[HSE06+D3] OsAl2 (space group I4/mmm): net magnetic moment μ = 0.00 μ_B/atom
[r²SCAN+rVV10] Y4SnTe3 (space group Cmmm): net magnetic moment μ = 0.00 μ_B/atom